Computed values

r²SCAN run on Hf3ZrBN3(110) surface (No. 221), top layer a half layer of Hf2N2, then HfZrBN finished: mean of the two principal surface stresses (tension positive) = 1.5 N/m